## interstitial hydrogen near the HfO2/Si(001) heterointerface, 0.1 Å into the amorphous HfO2 from interface 2, the lower (001) face of Si against HfO2, bonded to 1 O at charge +1, bonded to 1 H at charge -1, Fermi level at the VBM of Si, against H2 molecules
HSE06 hybrid DFT results
remark: one site in one model; its rebonding leaves an atom further out short of a bond; not checked against measurements
defect formation energy in charge state 0: 0.84 eV

## zircon-type hafnium(IV) silicate, N atom occupying an O lattice site adjacent to a La atom occupying a Hf lattice site (N_O–La_Hf), charge 0, Cs symmetry, local vibrational mode: the only one, mainly a stretch of Si-N, in a phonon gap
r2SCAN meta-GGA results
KE(defect N)/KE(mode): 0.75
kinetic energy fraction of the mode localized on a Si neighbor at 1.76 Å from the defect N: 0.21
angle of the mode eigenvector to the crystallographic c axis at the defect's nitrogen atom: 60 degrees

## hydroxylated low-cristobalite SiO2(101) with 4.9 non-geminal silanols per nm², etch step (*O)SiF3 + HF(g) + HF(g) → *OH + HF(g) + SiF4(g) (HF breaking the last Si-O back bond, with a second HF as the proton's relay; once the site has reacted with 2 HF), 1.63 nm^2 surface supercell
r²SCAN+rVV10 results
remark: the saddle covers only a later part of the step
ΔE_ZPE for the barrier measured from the adsorbed state: -0.07 eV
zero-point correction to the apparent activation barrier, measured from the separated reactants: 0.10 eV

## α-Al2O3 (R-3c), Mg on Al's site next to Mg on Al's site, charge 0, spin 1, about Ci symmetry, nucleus: O with 3 Al at 1.82 to 1.94 Å and 1 Mg at 1.94 Å, 2.86 Å from the atom with the most spin, mean of 2 alike
HSE06 hybrid DFT results
spin-up minus spin-down p occupation in the atom's PAW sphere: 0.028 electrons

## amorphous In-Ga oxide (In:Ga = 2:1), O atom (neighbours In at 2.08 Å (which has 5 O), In at 2.15 Å (5 O), In at 2.24 Å (6 O)), defect-free, quenched sample 4, 1 eV broadening, energy scale calibrated to ZnO's measured peak
LAK with a full core hole on r²SCAN geometries results
remark: not checked against measurements; a learned potential made the glass
oxygen K-edge photoabsorption cross section at peak 1 of 3: 0.77 Mb
absolute height of the 2nd of 3 peaks in the oxygen K-edge absorption spectrum: 0.76 Mb
O K-edge XANES intensity at the top of peak 3 of 3 (as a cross section): 0.80 Mb

## NH2 adsorbed on a (211) rhodium surface already carrying 1.7 acetylacetonate groups per square nanometer, 1.78 nm² cell, acac: acetylacetonate
optB88-vdW//rev-vdW-DF2 results
remark: the same calculation in rev-vdW-DF2 missed its lab check on clean surfaces
formation energy w.r.t. NH3(g) + H2(g): -0.94 eV

## 4H-carborundum, antisite Si on the C sublattice adjacent to a F atom occupying a C lattice site (Si_C–F_C), 4H polytype, charge +1, on the C site with 4 Si at 1.89 Å, atom: F with 2 Si at 1.79 to 1.80 Å, part of the defect
PBEsol ΔSCF on r²SCAN geometries results
remark: such values missed their lab check, which had only other elements
ΔE_B(F 1s) relative to F_C (q = +1): 0.03 eV

## hydroxyl-covered monoclinic HfO2(001) with a bridging OH density of 7.6 × 10¹⁴ cm⁻², C atom (in C2H5Zn; bonded to 3 H and C) of the adsorbed product of the step O-H* + ZnEt2 → O-ZnEt* + C2H6, coverage 0.95 × 10¹⁴ cm⁻²
r²SCAN+rVV10 results
remark: the product may have lower forms
minimum bond distance r_min(C–H): 1.09 angstrom
maximum bond distance r_max(C–H): 1.10 angstrom
bonded C–C distance: 1.53 angstrom
Δz above the uppermost heavy atom of the adsorbate-free surface: 2.5 angstrom

## amorphous InGaZnO4 with 6.9 OH per nm², those unreacted O-H bonds that were held in place (2 per cell) around the step O-SiH2(NEt2)* + H2O → O-SiH2(OH)* + HNEt2 (earlier: SiH2(NEt2)2 binds at O-H and loses NEt2 as HNEt2), 1.2 nm² cell
finite-field PBEsol results
remark: not checked against measurements; one small patch, and a learned potential made the glass; each bond is taken as a local mode
combined infrared band strength of their stretches prior to the step, for polarisation normal to the surface: 16 km/mol

## an adlayer of CO on Al/Ru-terminated RuAl(110), 1.01 nm² cell
optB88-vdW//rev-vdW-DF2 results
remark: not checked against measurements
average binding energy per adsorbate at 1.0 per nm², with negative meaning bound: -2.20 eV
average binding energy per adsorbate at 3.9 per nm², with negative meaning bound: -2.25 eV
average binding energy per adsorbate at 5.9 per nm², with negative meaning bound: -2.25 eV
average binding energy per adsorbate at 7.9 per nm², with negative meaning bound: -2.22 eV
average binding energy per adsorbate at 8.9 per nm², with negative meaning bound: -2.08 eV
average binding energy per adsorbate at 9.9 per nm², with negative meaning bound: -1.96 eV

## gaseous Cr(CO)5(CNMe), name: pentacarbonyl(methyl isocyanide)chromium
B2GP-PLYP-D3(BJ)//ωB97X-D3(BJ) results
remark: not checked against measurements; spin-contaminated
adiabatic EA with the anion optimized to a complex of weakly interacting fragments: -0.14 eV
vertical electron detachment energy of the weakly bound anionic fragment complex: 2.42 eV

## SiFI2* → SiI2* + F* on the Ni/Si-terminated NiSi(010) surface (lattice parameters b < a < c)
rev-vdW-DF2 results
remark: this method missed its lab check; further bonds break past the saddle
E_a from the adsorbed reactant: 0.50 eV